Computed values

DFT-r2SCAN gives an In atom (with a share of the trapped electrons; neighbours O at 2.11, 2.12 and 2.12 Å; nearest metal In at 2.80 Å; 1.77 Å from the defect) at an O vacancy with one H 3.6 Å away (charge -1; as H on metal; the missing O was bonded to 2 In and 2 Zn; the metals nearest to the vacant site are In at 1.8 Å, In at 2.1 Å, Zn at 2.3 Å, Zn at 2.4 Å and In at 3.5 Å) in amorphous mixed oxide of indium, gallium and zinc in the atomic proportions 1:1:4 (remark: not checked against measurements; a learned potential made the glass; it may ionize in a larger cell; metals trap two of the electrons, and in HSE06 such forms are almost never as stable as charge +1; without the cell's charged background, about 0.2 eV higher per unit of positive charge; with the core hole its sign may differ) an initial-state In 1s binding-energy shift (relative to its element's mean in the defect-free film) of -0.35 eV and an initial-state In 1s binding-energy shift (relative to the same atom without the defect) of 0.15 eV.

DFT-r2SCAN gives an In atom (bonded to 6 O; 3.91 Å from the defect) at an O vacancy holding two H (charge +2; as one H on metal and a hydroxyl; the missing O was bonded to 2 In and 2 Zn; nearest metals In at 2.1 Å, In at 2.2 Å, Zn at 2.6 Å, Zn at 3.1 Å and Zn at 3.2 Å) in amorphous mixed oxide of indium, gallium and zinc in the atomic proportions 2:1:3 (remark: not checked against measurements; a learned potential made the glass; without the cell's charged background, about 0.2 eV higher per unit of positive charge; with the core hole its sign may differ) an initial-state In 1s binding-energy shift (relative to its element's mean in the defect-free film) of 0.38 eV and an initial-state In 1s binding-energy shift (relative to the same atom without the defect) of 0.08 eV.

DFT-r2SCAN gives an In atom (bonded to 6 O; 3.40 Å from the defect) at interstitial H (charge +1; as a hydroxyl; nearest metals Ga at 2.4 Å, Zn at 2.5 Å, Ga at 3.1 Å, Ga at 3.2 Å and Ga at 3.3 Å) in amorphous mixed oxide of indium, gallium and zinc in the atomic proportions 1:4:1 (remark: not checked against measurements; a learned potential made the glass; includes a lasting rearrangement of the glass; without the cell's charged background, about 0.2 eV higher per unit of positive charge; with the core hole its sign may differ) an initial-state In 1s binding-energy shift (relative to its element's mean in the defect-free film) of 0.13 eV and an initial-state In 1s binding-energy shift (relative to the same atom without the defect) of 0.18 eV.

DFT-r2SCAN gives an In atom (bonded to 5 O; to 6 O without the defect; 3.81 Å from the defect) at interstitial H (charge -1; as a hydroxyl; nearest metals Ga at 2.3 Å, Zn at 2.6 Å, In at 2.7 Å, Ga at 2.7 Å and Ga at 3.0 Å) in amorphous mixed oxide of indium, gallium and zinc in the atomic proportions 3:2:1 (remark: not checked against measurements; a learned potential made the glass; it may ionize in a larger cell; metals trap two of the electrons, and in HSE06 such forms are almost never as stable as charge +1; without the cell's charged background, about 0.2 eV higher per unit of positive charge; with the core hole its sign may differ) an initial-state In 1s binding-energy shift (relative to its element's mean in the defect-free film) of 0.10 eV and an initial-state In 1s binding-energy shift (relative to the same atom without the defect) of 0.19 eV.

DFT-r2SCAN predicts that an In atom (bonded to 5 O; to 6 O without the defect; 3.93 Å from the defect) at an O vacancy (charge +2; the missing O was bonded to 4 In; nearest metals In at 2.1 Å, In at 2.3 Å, In at 2.6 Å, In at 2.7 Å and In at 3.3 Å) in amorphous In2O3 (remark: not checked against measurements; a learned potential made the glass; without the cell's charged background, about 0.2 eV higher per unit of positive charge; with the core hole its sign may differ) has an initial-state In 1s binding-energy shift (relative to its element's mean in the defect-free film) of -0.05 eV and an initial-state In 1s binding-energy shift (relative to the same atom without the defect) of -0.10 eV.

DFT-r2SCAN predicts that an In atom (bonded to 7 O; 2.85 Å from the defect) at interstitial H (charge +1; as a hydroxyl; nearest metals In at 2.5 Å, In at 2.5 Å, In at 2.6 Å, In at 2.9 Å and Ga at 3.0 Å) in amorphous InGaO_x (In/Ga = 2/1) (remark: not checked against measurements; a learned potential made the glass; without the cell's charged background, about 0.2 eV higher per unit of positive charge; with the core hole its sign may differ) has an initial-state In 1s binding-energy shift (relative to its element's mean in the defect-free film) of 0.17 eV and an initial-state In 1s binding-energy shift (relative to the same atom without the defect) of 0.14 eV.

DFT-r2SCAN gives an In atom (bonded to 5 O; 3.79 Å from the defect) at interstitial H (charge +1; as a hydroxyl; nearest metals Ga at 2.4 Å, In at 2.6 Å, In at 2.7 Å, In at 2.9 Å and In at 3.1 Å) in amorphous InGaO_x (In/Ga = 3/1) (remark: not checked against measurements; a learned potential made the glass; without the cell's charged background, about 0.2 eV higher per unit of positive charge; with the core hole its sign may differ) an initial-state In 1s binding-energy shift (relative to its element's mean in the defect-free film) of -0.36 eV and an initial-state In 1s binding-energy shift (relative to the same atom without the defect) of 0.01 eV.

DFT-r2SCAN gives an In atom (bonded to 6 O; 3.58 Å from the defect) at an O vacancy with one H 2.1 Å away (charge -1; as H on metal; the missing O was bonded to 1 Ga and 2 Zn; the metals nearest to the vacant site are Zn at 1.4 Å, Ga at 1.6 Å, Zn at 2.8 Å, Zn at 3.4 Å and Zn at 3.6 Å) in amorphous-phase InGaZnO₄ (remark: not checked against measurements; a learned potential made the glass; metals trap two of the electrons, and in HSE06 such forms are almost never as stable as charge +1; without the cell's charged background, about 0.2 eV higher per unit of positive charge; with the core hole its sign may differ) an initial-state In 1s binding-energy shift (relative to its element's mean in the defect-free film) of -0.22 eV and an initial-state In 1s binding-energy shift (relative to the same atom without the defect) of -0.04 eV.

DFT-r2SCAN gives an In atom (bonded to 5 O; 3.30 Å from the defect) at an O vacancy holding two H (charge 0; as two H on metals; the missing O was bonded to 3 Ga; nearest metals Ga at 1.6 Å, Ga at 2.1 Å, Ga at 2.4 Å, In at 3.3 Å and Ga at 3.4 Å) in amorphous InGaO_x (In/Ga = 1/1) (remark: not checked against measurements; a learned potential made the glass; includes a lasting rearrangement of the glass; with the core hole its sign may differ) an initial-state In 1s binding-energy shift (relative to its element's mean in the defect-free film) of 0.18 eV and an initial-state In 1s binding-energy shift (relative to the same atom without the defect) of 0.33 eV.

DFT-r2SCAN predicts that an In atom (bonded to 6 O; 3.72 Å from the defect) at an O vacancy holding two H (charge 0; as two H on metals; the missing O was bonded to 1 In, 1 Ga and 2 Zn; nearest metals In at 2.1 Å, Zn at 2.1 Å, Zn at 2.1 Å, Ga at 2.5 Å and Zn at 3.4 Å) in amorphous mixed oxide of indium, gallium and zinc in the atomic proportions 1:1:2 (remark: not checked against measurements; a learned potential made the glass; with the core hole its sign may differ) has an initial-state In 1s binding-energy shift (relative to its element's mean in the defect-free film) of -0.14 eV and an initial-state In 1s binding-energy shift (relative to the same atom without the defect) of 0.01 eV.

DFT-r2SCAN predicts that an In atom (with a share of the trapped electrons; neighbours O at 2.15, 2.31 and 2.47 Å; nearest metal In at 2.91 Å; 2.2 Å from the defect) at an O vacancy holding one H (charge -1; as H on metal; the missing O was bonded to 4 In; nearest metals In at 2.0 Å, In at 2.2 Å, In at 2.3 Å, In at 2.4 Å and Zn at 3.3 Å) in amorphous InZnO_x (In/Zn = 5/1) (remark: not checked against measurements; a learned potential made the glass; it may ionize in a larger cell; metals trap two of the electrons, and in HSE06 such forms are almost never as stable as charge +1; without the cell's charged background, about 0.2 eV higher per unit of positive charge; with the core hole its sign may differ) has an initial-state In 1s binding-energy shift (relative to its element's mean in the defect-free film) of 0.54 eV and an initial-state In 1s binding-energy shift (relative to the same atom without the defect) of 0.38 eV.

DFT-r2SCAN gives an In atom (neighbours O at 2.13, 2.14, 2.15, 2.19, 2.25 and 2.41 Å; nearest metal Ga at 3.15 Å; 2.79 Å from the defect) at interstitial H (charge +1; as a hydroxyl; nearest metals Ga at 2.5 Å, In at 2.6 Å, Zn at 2.7 Å, In at 2.8 Å and Ga at 2.8 Å) in amorphous mixed oxide of indium, gallium and zinc in the atomic proportions 2:3:1 (remark: not checked against measurements; a learned potential made the glass; without the cell's charged background, about 0.2 eV higher per unit of positive charge; with the core hole its sign may differ) an initial-state In 1s binding-energy shift (relative to its element's mean in the defect-free film) of 0.15 eV and an initial-state In 1s binding-energy shift (relative to the same atom without the defect) of 0.46 eV.

DFT-r2SCAN predicts that an In atom (with a share of the trapped electrons; neighbours O at 2.06, 2.22, 2.22 and 2.25 Å; nearest metal In at 2.84 Å; 2.06 Å from the defect) at an O vacancy with one H 2.9 Å away (charge -1; as H on metal; the missing O was bonded to 2 Ga and 1 Zn; the metals nearest to the vacant site are In at 2.1 Å, In at 2.1 Å, Zn at 2.2 Å, Zn at 3.3 Å and Ga at 3.4 Å) in amorphous mixed oxide of indium, gallium and zinc in the atomic proportions 2:1:2 (remark: not checked against measurements; a learned potential made the glass; it may ionize in a larger cell; metals trap two of the electrons, and in HSE06 such forms are almost never as stable as charge +1; includes a lasting rearrangement of the glass; without the cell's charged background, about 0.2 eV higher per unit of positive charge; with the core hole its sign may differ) has an initial-state In 1s binding-energy shift (relative to its element's mean in the defect-free film) of 0.25 eV and an initial-state In 1s binding-energy shift (relative to the same atom without the defect) of 0.40 eV.

DFT-r2SCAN predicts that an In atom (bonded to 6 O; 3.08 Å from the defect) at an O vacancy (charge +2; the missing O was bonded to 2 In and 1 Zn; nearest metals Zn at 1.9 Å, In at 1.9 Å, In at 2.3 Å, In at 3.1 Å and In at 3.2 Å) in amorphous mixed oxide of indium, gallium and zinc in the atomic proportions 4:1:1 (remark: not checked against measurements; a learned potential made the glass; without the cell's charged background, about 0.2 eV higher per unit of positive charge; with the core hole its sign may differ) has an initial-state In 1s binding-energy shift (relative to its element's mean in the defect-free film) of 0.34 eV and an initial-state In 1s binding-energy shift (relative to the same atom without the defect) of 0.14 eV.

DFT-r2SCAN predicts that an In atom (bonded to 6 O; 3.82 Å from the defect) at interstitial H (charge -1; as H on metal; nearest metals Zn at 1.6 Å, Zn at 1.9 Å, In at 2.0 Å, Zn at 2.2 Å and In at 3.4 Å) in amorphous mixed oxide of indium, gallium and zinc in the atomic proportions 5:1:6 (remark: not checked against measurements; a learned potential made the glass; usually not the lowest form at this charge; without the cell's charged background, about 0.2 eV higher per unit of positive charge; with the core hole its sign may differ) has an initial-state In 1s binding-energy shift (relative to its element's mean in the defect-free film) of -0.20 eV and an initial-state In 1s binding-energy shift (relative to the same atom without the defect) of 0.00 eV.

DFT-r2SCAN predicts that an In atom (bonded to 5 O; 2.69 Å from the defect) at interstitial H (charge -1; as H on metal; nearest metals In at 1.8 Å, In at 2.7 Å, Zn at 2.8 Å, Zn at 2.9 Å and Zn at 3.5 Å) in amorphous mixed oxide of indium, gallium and zinc in the atomic proportions 2:1:1 (remark: not checked against measurements; a learned potential made the glass; usually not the lowest form at this charge; without the cell's charged background, about 0.2 eV higher per unit of positive charge; with the core hole its sign may differ) has an initial-state In 1s binding-energy shift (relative to its element's mean in the defect-free film) of 0.16 eV and an initial-state In 1s binding-energy shift (relative to the same atom without the defect) of 0.16 eV.